Simulation summary

DD-r2SCANH run on K2C2O4 (Pbam, orthorhombic) finished: calculated band gap = 7.03 eV
hybrid DFT (HSE06) run on In3GaO6 (Ia-3) finished: calculated band gap = 2.75 eV
hybrid DFT (HSE06) run on Cd3I2 (Fddd, orthorhombic) finished: calculated band gap = 1.21 eV
HSE06 with spin-orbit coupling run on CdC4O4 (I4/mcm, tetragonal) finished: calculated band gap = 2.23 eV